Calculated properties

We ran DFT-PBEsol on a (0 0 1)-oriented surface of ZrCo₄Ge₆ (space group I4̄2m) (slab thickness = 4.3 Å) and found that its surface energy σ is 1.7 J/m².
We ran DFT (LDA) on ruthenium replacing iridium in D019 WIr₃ (substitution level 1/18) (remark: doubtful: it includes the strain energy of another functional's geometry) and found that its energy of substitution is 0.0 eV.
When a neutral O interstitial in Nb4NiP (space group P4/mcc) (24-atom cell) is calculated with DFT (r2SCAN), the maximum change in position of a host atom is 0.161 Å.
We ran DFT-PBEsol on a (112̄0)-oriented surface of YScCSe (space group P6₃mc) (slab thickness = 3.6 Å) and found that its CBM depth below vacuum is 2.5 eV.
When a neutral barium vacancy defect in Ba₂SrPt₇B₂ (space group C2/m) (36-site supercell, all Δμ = 0 relative to the elemental phases) is calculated with MACE-MPA-0 (machine-learned potential), the energy of formation is 1.0 eV.
We ran DFT (r2SCAN) on LiMnPO₄ (space group Cmcm) (remark: not the ground state) and found that its largest single-site spin moment (m_max) is 4.571 μB. Experimentally, LiMnPO4 (olivine, Pnma) has an ordered moment of 5.2 μB (for Mn, neutron diffraction).
We ran hybrid DFT (HSE06) on Sb substituting for W (next to 6 Se) in W3MoSe3Te5 (space group P3m1) (1 in 9) (remark: doubtful: it includes the strain energy of another functional's geometry) and found that its energy of substitution is 3.3 eV.
We ran DFT (LDA) on the (100) surface of In3Al2As4Sb (space group Imm2) (8.5 Å film) and found that its ionization energy is 5.1 eV.
When a (0 1 0)-oriented surface of Cu₂GeTe₃ (space group Imm2) (slab thickness = 6.3 Å) is calculated with GAM, the electronic DOS in a window of about ±0.2 eV centered on the Fermi energy is 0.316 states/eV per atom.
We ran hybrid DFT (HSE06) on MnFeCo3Pd3 (space group C2/m) (remark: doubtful: it includes the strain energy of another functional's geometry) and found that its heat of formation is -0.3 eV per atom.
We ran DFT (r2SCAN) on neutral antisite aluminum on the palladium sublattice in Ta₂PdAl₃ (space group P6₃/mmc) (36-site supercell, all Δμ = 0 relative to the elemental phases) and found that its energy of formation is 1.3 eV.
We ran DFT (r2SCAN) on bismuth replacing arsenic (site 2 of 3) in InGa₆As₇ (space group R3) (substitution level 1/14) and found that its energy of substitution is 1.3 eV.
When gallium replacing platinum (site 3 of 5) in RuPt₁₂Pd₃ (space group P4/mmm) (substitution level 1/24) is calculated with HSE12, the electronic DOS in a window of about ±0.4 eV centered on the Fermi energy is 0.846 states/eV per atom.
We ran HISS on a (1 1 0)-oriented surface of Rh₂NiAl (space group Fm3̄m) (slab thickness = 6.2 Å) and found that its calculated VBM–CBM gap is 0.0 eV.
When a (1 1 0)-oriented surface of Ti₂MoAl (space group P4/mmm) (slab thickness = 11.4 Å) is calculated with DFT (r2SCAN), the WF is 4.5 eV.
We ran DFT (LDA) on nickel replacing titanium in TiSi₂ (space group P3₂12) (substitution level 1/9) and found that its electronic DOS in a window of about ±0.4 eV centered on the Fermi energy is 0.411 states/eV per atom.
When a (1 1 0)-oriented surface of ordered W₀.₅Mo₀.₅Si (space group P4mm) (slab thickness = 11.2 Å) is calculated with MS-PBEl, the electronic DOS in a window of about ±0.2 eV centered on the Fermi energy is 0.490 states/eV per atom.
We ran PBE0 on indium replacing strontium in SrLu₂O₄ (space group Cmcm) (substitution level 1/4) and found that its calculated widest gap in the density of states around EF is 2.038 eV, its calculated E_LUMO − E_HOMO is 1.755 eV, its M_tot per cell is 1 μB and its largest single-site spin moment (m_max) is 0.192 μB.
When a nanosheet of AuNbS₃ (space group P2₁/m) (2L) is calculated with DFT (LDA), the ionization energy is 5.7 eV.
We ran hybrid DFT (HSE06) on Zn₃Sn₅O₈ (space group P4mm) (remark: doubtful: it includes the strain energy of another functional's geometry) and found that its heat of formation is -1.2 eV per atom.
When PdPbF6 (space group R-3m) is calculated with hybrid DFT (HSE06), the calculated widest gap in the density of states around EF is 3.210 eV and the calculated E_LUMO − E_HOMO is 3.210 eV.
When Pd substituting for Pt (4-fold site) in Sr2MnPt3Si4 (space group C222) (1 in 9) is calculated with hybrid DFT (HSE06), the energy of substitution is 0.5 eV.
We ran DFT (r2SCAN) on a neutral gold self-interstitial in HfAuAl (space group P6₃/mmc) (supercell size: 36 atoms) (remark: doubtful: the cell's symmetry or starting geometry may have kept it from a lower structure) and found that its maximum change in position of a host atom is 0.614 Å.
We ran hybrid DFT (HSE06) on a (1 0 0)-oriented surface of YSeF (space group P4/nmm) (slab thickness = 11.5 Å) and found that its calculated VBM–CBM gap is 2.4 eV.
We ran hybrid DFT (HSE06) on a (101̄0)-oriented surface of Ti₃ZnN (space group P6₃/mmc) (slab thickness = 4.9 Å) and found that its calculated VBM–CBM gap is 0.0 eV.
When Ta4Pt4Si3Ge (space group Cm) is calculated with r²SCAN+SOC, the electronic DOS in a window of about ±0.4 eV centered on the Fermi energy is 0.313 states/eV per atom and the TaPtGe–TaPtSi mixing energy (P21/m endmembers as reference) is 5.574 meV atom⁻¹.
When a neutral iridium vacancy defect in SrIr₂Zn (space group R3̄m) (supercell size: 32 atoms) is calculated with hybrid DFT (HSE06), the electronic DOS in a window of about ±0.4 eV centered on the Fermi energy is 0.474 states/eV per atom.
We ran DFT (r2SCAN) on a (1 0 0)-oriented surface of Zr₂Rh₂Ag (space group P4/mbm) (slab thickness = 7.5 Å) (remark: doubtful) and found that its electronic DOS in a window of about ±0.2 eV centered on the Fermi energy is 0.849 states/eV per atom.
We ran hybrid DFT (HSE06) on Pd₄Ni₄Sn₃Ge (space group Cm) (remark: doubtful: it relaxed to a cell whose proportions differ from the given one's by over 8%) and found that its heat of formation is -0.5 eV per atom.
We ran DFT (r2SCAN) on In substituting for Ga (site 2 of 3) in Sr2AgGa4Ge3 (space group C222) (1 in 12) and found that its lattice constant a is 6.506 Å, its unit-cell parameter b is 6.588 Å, its unit cell dimension c is 10.31 Å, its mean dopant-site bond length (CN = 4) is 2.761 Å and its per-atom volume change ΔV/V0 is 1.598 %.
When arsenic replacing tellurium (site 2 of 4) in Tl₂SnTe₅ (space group Fmmm) (substitution level 1/20) is calculated with DFT-PBEsol, the unit cell dimension c is 14.90 Å, the mean dopant-site bond length (CN = 4) is 2.839 Å and the per-atom volume change ΔV/V0 is -1.255 %.
We ran Stillinger-Weber (force field) on HgZn₃STe₃ (space group P3m1) and found that its wavenumber of the lowest-lying optical phonon at the Brillouin zone centre (negative if imaginary) is 35.82 cm-1.